Computed values

With r2SCAN, we obtain for a Zn atom (bonded to 4 O; 3.60 Å from the defect) at an O vacancy holding one H (charge -1; as H on metal; the missing O was bonded to 2 Ga and 1 Zn; nearest metals Ga at 1.7 Å, Zn at 1.8 Å, Ga at 2.5 Å, Zn at 3.1 Å and Zn at 3.3 Å) in amorphous Ga-Zn oxide (Ga:Zn = 1:5) (remark: such values missed their lab check; a learned potential made the glass; metals trap two of the electrons, and in HSE06 such forms are almost never as stable as charge +1) a C_Q(⁶⁷Zn) of -20.4 MHz and an electric field gradient asymmetry parameter of 0.34.

Calculations on wurtzite Al0.75Sc0.25N with Si on 8.33% of the cation sites and C on 8.33% of the anion sites (stress-free, one quasi-random Al32Sc12Si4C4N44 cell, single domain) with r2SCAN+rVV10 (remark: not checked against measurements) yield a 33 component of the piezoelectric stress tensor e of 2.42 C m⁻², a 31 component of the piezoelectric stress tensor e of -0.73 C m⁻², a 15 component of the piezoelectric stress tensor e of -0.24 C m⁻² and a clamped-film piezoelectric coefficient e<sub>31</sub>,f of -1.99 C m⁻².

With DD-PBE0 on HSE06 geometries, we obtain for Nb in an interstitial position (Nb<sub>i</sub>) in diamond cubic Si [Fd-3m] (charge +1, spin 1, about C3v symmetry, nucleus: Si with 4 Si at 2.35 to 2.36 Å, 5.95 Å from the atom with the most spin, mean of 6 alike) (remark: sensitive to the k-mesh) a Voronoi spin population of the atom of 0.009 electrons.

Calculations on Cu(100) with Pb on 1/4 of the lattice sites of the first layer with PBEsol (remark: the added element's arrangement is assumed) yield a workfunction of 4.13 eV.

With PBEsol, we obtain for polar orthorhombic (Pca21) Hf<sub>0.5</sub>Zr<sub>0.5</sub>O<sub>2</sub> with Si on 9.38% of the cation sites (stress-free, Zr<sub>15</sub>Hf<sub>14</sub>Si<sub>3</sub>O<sub>64</sub> SQS supercell, one configuration) (remark: not checked against measurements) an ε<sub>∞</sub> (mean) of 5.19.

With r2SCAN+rVV10, we obtain for HF on GaN(0001) where there are three F to every four outermost Ga atoms (molecular adsorbate, areal density 0.95 nm⁻²) (remark: not checked against measurements; partly dissociated, with a bond stretched by over 18%; the slab has an unscreened polarization field; a bond of the surface opens) an E<sub>slab</sub>+ads − E<sub>slab</sub> − E<sub>ads</sub>,free of -1.31 eV.

With r2SCAN on HSE06 geometries, we obtain for the N-H pair (N<sub>O</sub>–H<sub>i</sub>) in quartz (SiO<sub>2</sub>) [P3<sub>2</sub>21] (charge +1, spin 1/2, about C1 symmetry, nucleus: O with 2 Si at 1.59 to 1.63 Å, 2.64 Å from the atom with the most spin) (remark: in a test radical the isotropic part was over 25% off the all-electron value) an a<sub>iso</sub>(¹⁷O) of -11.1 MHz and an anisotropic ¹⁷O hyperfine coupling constant b (A∥ = a + 2b) of -7.97 MHz.

With rev-vdW-DF2, we obtain for the bond scission of adsorbed CH<sub>2</sub>NH<sub>2</sub> that gives CHNH<sub>2</sub>* and H* on ruthenium (10-11) (remark: not checked against measurements) a ΔE<sub>r</sub> (each adsorbed species calculated separately) of -0.35 eV.

With r2SCAN+rVV10, we obtain for polar orthorhombic (Pca21) ZrO2 with Sr on 3.12% of the cation sites and compensating vacancies on 1.56% of the O sites ((111) film at -3% biaxial strain, one quasi-random Zr31SrO63 cell) a volume per cation of 32.97 Å³, a mean anion polar displacement (fluorite reference) of 0.305 Å and a mean of the two in-plane normal stresses (positive in tension) of -12.3 GPa.

Calculations on the Σ29 (423)[11-2] symmetric tilt grain boundary in diamond-cubic C with PBEsol (remark: not checked against measurements) yield a specific grain boundary energy of 3.997 J/m2.

Calculations on the reaction N2(g) → N2* (addition to dangling bonds; one N atom bonds to each site) at two neighbouring atoms of a step's edge (bare Si and bare Si) on 4H-SiC(000-1) with single-bilayer steps and hydrogen passivation everywhere but the reaction site (lateral cell area of 2.62 nm²) with r2SCAN+rVV10 (remark: its electronic state is in doubt) yield a distance between N and Si at the transition state, the shorter of two bonds the reaction forms of 2.31 Å, a distance between N and Si at the transition state, the longer of two bonds the reaction forms of 4.52 Å and a lower limit of the transition-state imaginary frequency of 138 cm⁻¹.

With r2SCAN+rVV10, we obtain for polar orthorhombic (Pca21) HfO2 with Ca on 6.25% of the cation sites and compensating vacancies on 3.12% of the O sites ((001) film at 0% biaxial strain, one quasi-random Hf30Ca2O62 cell) a Ca effective coordination number of 5.9, an average length of bonds to Ca of 2.303 Å, a Hf effective coordination number of 6.6, an average length of bonds to Hf of 2.124 Å, an O effective coordination number of 3.4 and an average length of bonds to O of 2.128 Å.

With PBE0-D3(BJ)//ωB97X-D3(BJ), we obtain for the gas-phase dissociative electron attachment e⁻ + AgCl(PMe3) → Ag(PMe3)⁻ (as loosely held pieces) + Cl (remark: not checked against measurements) a thermodynamic threshold (T = 0 K) of 3.63 eV.

With rev-vdW-DF2, we obtain for I in place of one Si atom 3.0 Å below the Si-terminated NiSi2(111) surface (remark: this method missed its lab check on pure metals; a whole plane shifted sideways, so it may depend on the slab's size) a substitution energy of I for Si (I referenced to gas-phase HI minus ½ H<sub>2</sub>, Si to solid Si) of 3.65 eV and a segregation energy relative to the equivalent site 4.6 Å below the surface (negative if this site is favored) of -0.09 eV.

Calculations on wurtzite Ga0.75Sc0.25N with compensating vacancies on 2.08% of the cation sites and compensating vacancies on 2.08% of the N sites (stress-free, one quasi-random Ga35Sc12N47 cell, single domain) with LDA (remark: the same calculation in r2SCAN+rVV10 missed its lab check) yield a piezoelectric charge constant d33 of 8.6 pm/V, a piezoelectric charge constant d31 of -3.3 pm/V, a piezoelectric charge constant d15 of -3.9 pm/V and a d<sub>33</sub>,f of a substrate-clamped film along the c axis of 5.74 pm/V.

Calculations on cadmium telluride (CdTe) [F-43m] (under uniaxial tension along [100], all other stress components relaxed) with r2SCAN (remark: not checked against measurements; in r2SCAN an instability sets in before the peak) yield an ε<sub>eng</sub> at peak tensile stress of 42.5 %.

With r2SCAN, we obtain for an O atom (bonded to 2 In and 1 Ga; 3.40 Å from the defect) at interstitial H (charge -1; as H on metal; nearest metals Ga at 1.5 Å, Ga at 3.6 Å, Ga at 3.6 Å and Zn at 3.9 Å) in amorphous InGaZnO4 of low density (4.75 g/cm³) (remark: not checked against measurements; a learned potential made the glass; usually not the lowest form at this charge; without the cell's charged background, about 0.2 eV higher per unit of positive charge; with the core hole its sign may differ) an initial-state O 1s core-level binding energy shift relative to the O average in the defect-free film of 0.18 eV and an O 1s binding energy shift in the initial-state approximation, relative to the same atom without the defect of -0.08 eV.

With DD-RSH-CAM, we obtain for O on N's site in ScAl7N8 [Cm] (an ordered alloy, on the 2a site with 3 Al + 1 Sc neighbours at a mean 1.92 Å) (remark: a lower state may be missing; a charge may not be stable; this method missed its lab check on levels) a free-to-bound emission linewidth at 300 K (hole capture in charge state 0) of 0.75 eV.

Calculations on BCl<sub>3</sub> adsorption on clean Ia-3 Y<sub>2</sub>O<sub>3</sub>(111) (molecular adsorbate, areal density 0.52 nm⁻²) with r2SCAN+rVV10 (remark: not checked against measurements; at best metastable, as a reacted form is lower in r2SCAN+rVV10) yield an E<sub>slab</sub>+ads − E<sub>slab</sub> − E<sub>ads</sub>,free of -3.46 eV.

Calculations on Bi5/W(110) (energetically best arrangement flat on the substrate) with r2SCAN+rVV10 yield a smallest Bi-Bi separation within the cluster of 3.20 Å, a distance to the nearest surface W atom of 2.77 Å, a net Bader charge of the cluster of -0.77 e, a m<sub>s</sub> of the cluster (Hirshfeld, net) of 0.0 μB and a cluster–support adhesion energy, E<sub>adh</sub> (gas-phase cluster fixed in the adsorbed geometry as reference, positive for binding) of 17.70 eV.

Calculations on the isolated neutral Sn–La diatomic system (lowest-energy electronic solution found, classical scattering integral over the repulsive part of the pair potential, energy as E<sub>CM</sub>) with scalar-relativistic CCSD(T) (remark: not checked against measurements; less sure, as one determinant describes the pair poorly) yield a σ<sub>m</sub> at 100 eV of 6.13 Å², a σ<sub>m</sub> at 300 eV of 3.80 Å², a σ<sub>m</sub> at 1000 eV of 2.12 Å² and a σ<sub>m</sub> at 3000 eV of 1.13 Å².

With r2SCAN+rVV10, we obtain for isolated Ga atom on substrate-free 1T-HfS<sub>2</sub> single layer with a cross-layer S vacancy pair on nearest-neighbour top and bottom sites (where the adatom comes to rest) (remark: this method missed its lab check) an out-of-plane distance from the center plane of the sheet of 2.38 Å.

With transition-state theory on r2SCAN+rVV10, we obtain for the reaction As-As + H2O → As-OH + H-As of one molecule with one As-As bond in amorphous phase of As<sub>2</sub>Se<sub>3</sub> (at one 2.48 Å bond picked as typical, with the attacked As bonded to 2 Se and 1 As, and the leaving As to 2 Se and 1 As at angles of 87° and 88° to the bond) (remark: not checked against measurements; a learned potential made the glass; other bonds change too; no tunnelling or back reaction) a log10(A/s⁻¹) at 900 °C (ZPE term included in A) of 12.4.

With harmonic transition-state theory on r2SCAN+rVV10//rev-vdW-DF2, we obtain for the reaction SiFI2* → SiFI* + I* on Si-terminated TaSi2(10-12) (remark: the same calculation in rev-vdW-DF2 missed its lab check on barriers; the surface itself rearranges) a log₁₀(k_−1/s⁻¹), reverse step, per site with θ = 1 for each reacting adsorbate, T = 300 °C of 8.1.